DFT results

Within r²SCANh, Ag₈BiRh₇S₁₆ (space group Cm) is found to have a frequency of the lowest Γ-point optical mode of 22 cm-1 and a highest zone-centre vibrational wavenumber excluding the longitudinal-optical (LO) shift of 407 cm-1.
CaLaCrMoO₆ (space group Pc) was studied in r²SCAN+U, where its frequency of the lowest Γ-point optical mode equals 100 cm-1.